DFT results

Compound, Symmetry, Theory, Remark, net spin moment [μB/atom]
wurtzite-stannite CZTS, -, r2SCAN+rVV10, -, 0.0
clinopyroxene cobalt metagermanate, -, r²SCAN, -, 0.0
Ba2InO3Br, P4/nmm, r²SCAN, -, 0.0
BiAlTeO6, P312, r²SCAN, -, 0.0
Cd2Ga2S5, R3m, r2SCAN+rVV10, -, 0.0
β-cobalt orthosilicate, -, r2SCAN+U, -, 0.0
Zn2GeSiN4, P2_1, r2SCAN+rVV10, -, 0.0
WNi, P21/m, r²SCAN, -, 0.0
Mg11Mn2O13, P-1, r2SCAN+U, -, 0.0
YZrGa3, Cmcm, r²SCAN, -, 0.0
K2Pd3Se4, Fddd, r²SCAN, -, 0.0
A15 triniobium aluminide, Pm-3n, r²SCAN, -, 0.0
Li4MnNb2WO12, P1, r²SCAN, -, 0.0
NaCuTiS3, Pnma, r²SCAN, -, 0.0
DyCoGa, Pnma, r²SCAN, 4f moments left out, 0.0
Ba3AlP3, Cmce, r²SCAN, -, 0.0
Sc2GeSe4, Fd-3m, HSEsol, -, 0.0
ReAl, P4/nmm, r²SCAN, -, 0.0
Hg2Tl7, C2/m, r2SCAN+rVV10, -, 0.0
InI2Br, P1, r2SCAN+rVV10, -, 0.0
NaFe6Ge6, P6/mmm, r²SCAN, -, 0.0
Ta3SeI7, P6_3mc, r2SCAN+rVV10, -, 0.0
In2SbSe, I4_1/amd, r²SCAN, -, 0.0
Cu2CdSnTe3S, Cm, HSE06, -, 0.0
ZrTa3C4, R-3m, r²SCAN, -, 0.0
Sr2Bi, I4/mmm, r2SCAN+rVV10, -, 0.0
Zr3InN, Pm-3m, r²SCAN, -, 0.0
Nd4Ga2O9, P21/c, r²SCAN, 4f moments left out, 0.0
Sc2GaTe, R-3m, r2SCAN+rVV10, -, 0.0
Ag2HgSnTeSe3, Cm, HSE06+D3, -, 0.0
Sm3Au3Sb4, I-43d, r2SCAN+rVV10, 4f moments left out, 0.0
Fe2WO6, P4_2/mnm, r2SCAN+U+rVV10, -, 0.0